At the HSE06+D3(BJ) level, 1T-titanium(IV) selenide (uniaxial strain ε = -1.5% along [1-100]) shows a density of states within about 0.2 eV of the Fermi energy of 0.112 states/eV per atom.